Simulation summary

At the PET-OMat-S (machine-learned potential) level, Y2Cr2C3 (space group C2/m) (-1% biaxial strain in the (001) plane) shows an atomic volume of 13.3 Å3/atom.
According to HSE06, K2 Na1 P1 (space group #194) has an atomic volume of 30.5 Å3/atom.
At the r²SCAN level, K1 Rb1 Te5 (space group #8) shows an atomic volume of 39.2 Å3/atom.
At the EAM (force field) level, Fe7 Ni3 (space group #12) shows an atomic volume of 11.5 Å3/atom.